Relaxed structures from a DFT study of Mg on Ga's site next to O on As's site in GaAs (F-43m)

They can include metastable forms, forms that only their symmetry keeps from distorting, and reference structures, such as a clean host or a free molecule. Many lattices were held, and may come from another functional. Learned potentials proposed many of the starting structures, and made any amorphous part.

A supercell with the defect (31 As, 31 Ga, 1 Mg and 1 O atoms, charge -2), relaxed in r2SCAN:
64
Lattice="0 0 -11.3358 11.3362 0 0 0 -11.3362 0" pbc="T T T"
Ga 2.849 -8.436 -11.321
Ga 11.296 -5.648 -11.307
Ga 5.659 -0.02 -11.27
As 1.405 -4.175 -10.012
As 4.174 -1.455 -9.995
As 10.038 -1.392 -10.028
As 1.474 -9.876 -9.88
As 7.106 -9.921 -9.902
As 9.909 -7.112 -9.904
As 4.261 -7.022 -9.909
As 7.073 -4.212 -9.938
Ga 2.779 -5.587 -8.552
Ga 0 -8.519 -8.482
Ga 5.663 -8.485 -8.506
Ga 8.479 -5.652 -8.528
Ga 0.012 -2.86 -8.531
Ga 5.63 -2.772 -8.539
Ga 2.898 -0.021 -8.51
Ga 8.559 -0.027 -8.537
As 9.941 -9.96 -7.063
As 4.267 -9.922 -7.064
As 1.423 -7.086 -7.104
As 7.084 -7.08 -7.086
As 4.232 -4.212 -7.097
As 9.902 -4.241 -7.101
As 1.421 -1.415 -7.093
As 7.095 -1.419 -7.075
Ga 2.829 -8.519 -5.66
Ga 8.49 -8.534 -5.68
Ga 5.643 -5.652 -5.691
Ga 11.331 -5.676 -5.699
Ga 2.8 -2.84 -5.632
Ga 8.537 -2.819 -5.633
Ga 11.32 -0.068 -5.612
Ga 5.632 -0.027 -5.612
As 4.266 -7.113 -4.262
As 9.89 -7.079 -4.279
As 1.373 -4.283 -4.272
As 7.069 -4.241 -4.268
As 7.107 -9.96 -4.229
As 1.396 -9.933 -4.213
As 10.029 -1.546 -4.14
As 4.142 -1.392 -4.132
Ga 2.862 -5.648 -2.875
Ga 5.688 -8.519 -2.834
Ga 11.323 -8.46 -2.846
Ga 8.471 -5.676 -2.838
Ga 5.639 -2.86 -2.822
Ga 8.556 -0.069 -2.849
Ga 2.712 -11.257 -2.597
Ga 0.313 -2.81 -2.521
As 9.898 -4.283 -1.46
As 4.29 -9.876 -1.36
As 9.956 -9.933 -1.438
As 7.065 -7.086 -1.411
As 1.412 -7.048 -1.422
As 4.158 -4.176 -1.43
As 7.076 -1.415 -1.411
O 1.725 -0.624 -1.109
Mg 2.357 -2.418 -0.478
Ga 0.237 -11.257 -0.123
Ga 5.617 -5.587 -0.055
Ga 8.51 -8.519 -0.005
Ga 8.538 -2.84 -0.034

A supercell with the defect (31 As, 31 Ga, 1 Mg and 1 O atoms, charge -2), relaxed in HSE06:
64
Lattice="0 0 -11.3358 11.3362 0 0 0 -11.3362 0" pbc="T T T"
Ga 2.85 -8.437 -11.32
Ga 11.299 -5.647 -11.306
Ga 5.661 -0.024 -11.274
As 1.41 -4.174 -10.013
As 4.174 -1.459 -9.997
As 10.04 -1.39 -10.031
As 1.474 -9.875 -9.879
As 7.105 -9.922 -9.905
As 9.909 -7.112 -9.904
As 4.262 -7.023 -9.908
As 7.077 -4.213 -9.937
Ga 2.782 -5.587 -8.551
Ga 0 -8.518 -8.482
Ga 5.664 -8.489 -8.506
Ga 8.48 -5.655 -8.526
Ga 0.013 -2.861 -8.534
Ga 5.63 -2.776 -8.54
Ga 2.898 -0.023 -8.511
Ga 8.558 -0.028 -8.54
As 9.939 -9.96 -7.065
As 4.265 -9.922 -7.064
As 1.425 -7.086 -7.105
As 7.084 -7.082 -7.086
As 4.233 -4.213 -7.095
As 9.902 -4.24 -7.103
As 1.42 -1.415 -7.094
As 7.095 -1.42 -7.075
Ga 2.829 -8.518 -5.659
Ga 8.49 -8.535 -5.679
Ga 5.643 -5.654 -5.69
Ga 11.331 -5.676 -5.702
Ga 2.798 -2.84 -5.63
Ga 8.54 -2.819 -5.631
Ga 11.319 -0.069 -5.614
Ga 5.63 -0.028 -5.612
As 4.265 -7.111 -4.26
As 9.889 -7.078 -4.28
As 1.374 -4.287 -4.273
As 7.067 -4.24 -4.269
As 7.105 -9.96 -4.23
As 1.395 -9.933 -4.216
As 10.033 -1.548 -4.139
As 4.138 -1.39 -4.129
Ga 2.865 -5.645 -2.871
Ga 8.559 -0.068 -2.852
Ga 5.687 -8.519 -2.834
Ga 11.324 -8.458 -2.847
Ga 8.466 -5.676 -2.839
Ga 5.637 -2.86 -2.821
Ga 2.703 -11.257 -2.593
Ga 0.322 -2.816 -2.512
As 9.897 -4.287 -1.46
As 4.29 -9.878 -1.361
As 9.954 -9.931 -1.438
As 7.063 -7.086 -1.409
As 1.413 -7.048 -1.422
As 4.158 -4.172 -1.422
As 7.08 -1.416 -1.416
O 1.719 -0.609 -1.11
Mg 2.352 -2.409 -0.48
Ga 0.238 -11.254 -0.126
Ga 5.619 -5.586 -0.051
Ga 8.51 -8.518 -0.005
Ga 8.542 -2.84 -0.036

A supercell with the defect (31 As, 31 Ga, 1 Mg and 1 O atoms, charge -2), relaxed in PBEsol:
64
Lattice="0 0 -11.3358 11.3362 0 0 0 -11.3362 0" pbc="T T T"
Ga 2.847 -8.44 -11.323
Ga 11.301 -5.645 -11.302
Ga 5.66 -0.021 -11.269
As 1.416 -4.171 -10.01
As 4.18 -1.464 -9.99
As 10.038 -1.391 -10.029
As 1.471 -9.89 -9.893
As 7.106 -9.919 -9.902
As 9.913 -7.113 -9.904
As 4.26 -7.025 -9.909
As 7.078 -4.214 -9.937
Ga 0.005 -8.526 -8.485
Ga 5.664 -8.486 -8.504
Ga 8.484 -5.654 -8.526
Ga 2.785 -5.589 -8.549
Ga 0.014 -2.858 -8.53
Ga 5.639 -2.78 -8.532
Ga 2.901 -0.022 -8.51
Ga 8.559 -0.029 -8.539
As 9.939 -9.96 -7.066
As 4.267 -9.921 -7.063
As 1.421 -7.08 -7.108
As 7.086 -7.078 -7.084
As 4.233 -4.213 -7.093
As 9.905 -4.238 -7.099
As 1.42 -1.412 -7.094
As 7.096 -1.416 -7.074
Ga 2.828 -8.513 -5.665
Ga 8.491 -8.534 -5.678
Ga 5.644 -5.653 -5.686
Ga 11.334 -5.671 -5.693
Ga 2.802 -2.835 -5.632
Ga 8.538 -2.818 -5.632
Ga 11.318 -0.065 -5.614
Ga 5.631 -0.029 -5.611
As 4.266 -7.113 -4.258
As 9.891 -7.076 -4.279
As 1.375 -4.268 -4.26
As 7.071 -4.237 -4.265
As 7.104 -9.96 -4.23
As 1.395 -9.928 -4.222
As 10.033 -1.549 -4.137
As 4.141 -1.391 -4.132
Ga 2.869 -5.645 -2.868
Ga 8.556 -0.066 -2.852
Ga 5.685 -8.526 -2.829
Ga 11.325 -8.458 -2.845
Ga 8.477 -5.671 -2.836
Ga 5.64 -2.858 -2.819
Ga 2.699 -11.27 -2.61
Ga 0.314 -2.787 -2.522
As 9.911 -4.268 -1.46
As 4.277 -9.889 -1.362
As 9.947 -9.928 -1.439
As 7.062 -7.079 -1.412
As 1.413 -7.044 -1.421
As 4.16 -4.171 -1.418
As 7.076 -1.412 -1.412
O 1.665 -0.682 -1.169
Mg 2.379 -2.419 -0.455
Ga 0.224 -11.271 -0.135
Ga 8.505 -8.512 -0.006
Ga 5.621 -5.589 -0.048
Ga 8.539 -2.836 -0.032

A supercell with the defect (31 As, 31 Ga, 1 Mg and 1 O atoms, charge -2), relaxed in RPBE:
64
Lattice="0 0 -11.3358 11.3362 0 0 0 -11.3362 0" pbc="T T T"
Ga 2.844 -8.434 -11.326
Ga 11.296 -5.64 -11.303
Ga 5.653 -0.029 -11.268
As 1.427 -4.162 -10.028
As 4.166 -1.485 -10.005
As 10.039 -1.395 -10.035
As 1.473 -9.881 -9.882
As 7.104 -9.927 -9.902
As 9.913 -7.116 -9.902
As 4.261 -7.024 -9.908
As 7.077 -4.21 -9.937
Ga 2.785 -5.58 -8.556
Ga 0.004 -8.521 -8.476
Ga 5.663 -8.49 -8.507
Ga 8.48 -5.655 -8.529
Ga 0.018 -2.862 -8.537
Ga 5.638 -2.775 -8.532
Ga 2.902 -0.03 -8.517
Ga 8.562 -0.035 -8.543
As 9.94 -9.966 -7.063
As 4.268 -9.928 -7.066
As 1.427 -7.073 -7.108
As 7.084 -7.081 -7.085
As 4.233 -4.21 -7.093
As 9.903 -4.238 -7.104
As 1.417 -1.41 -7.097
As 7.101 -1.417 -7.069
Ga 2.828 -8.514 -5.669
Ga 8.487 -8.541 -5.683
Ga 5.641 -5.655 -5.689
Ga 11.329 -5.671 -5.696
Ga 2.792 -2.839 -5.633
Ga 8.549 -2.816 -5.622
Ga 11.312 -0.076 -5.607
Ga 5.627 -0.035 -5.608
As 4.267 -7.115 -4.258
As 9.885 -7.08 -4.284
As 1.362 -4.268 -4.258
As 7.066 -4.238 -4.267
As 7.106 -9.966 -4.23
As 1.392 -9.927 -4.227
As 10.058 -1.57 -4.112
As 4.134 -1.395 -4.132
Ga 2.866 -5.641 -2.874
Ga 8.563 -0.076 -2.858
Ga 5.694 -8.521 -2.83
Ga 11.323 -8.455 -2.847
Ga 8.474 -5.67 -2.841
Ga 5.633 -2.862 -2.816
Ga 2.711 -11.257 -2.621
Ga 0.361 -2.785 -2.474
As 9.912 -4.267 -1.471
As 4.287 -9.881 -1.361
As 9.943 -9.927 -1.442
As 7.062 -7.073 -1.407
As 1.409 -7.04 -1.424
As 4.142 -4.162 -1.407
As 7.072 -1.41 -1.417
O 1.687 -0.659 -1.147
Mg 2.373 -2.418 -0.461
Ga 0.213 -11.257 -0.123
Ga 8.502 -8.514 -0.006
Ga 5.614 -5.58 -0.049
Ga 8.537 -2.839 -0.042
